compound & symmetry & case & theory & remark & result \\
\hline
anti-PbCl2-type caesium selenide & - & started as Pnma & DFT (PBEsol) & - & total energy with respect to the Fdd2 structure -63.47 meV per atom \\
ScAlN$_2$ & R-3m & -1% biaxial strain in the (0001) plane & DFT (PBE) & - & calculated band gap 0.48 eV \\
SnSi2Ge3 & C222 & - & PET-OMat-S (machine-learned potential) & without LO-TO splitting & highest Γ-point phonon frequency 372 1/cm \\
Zr4Mo2CN & P-3m1 & - & DFT (PBEsol) & doubtful: it includes the strain energy of another functional's geometry & heat of formation -0.54 eV/atom \\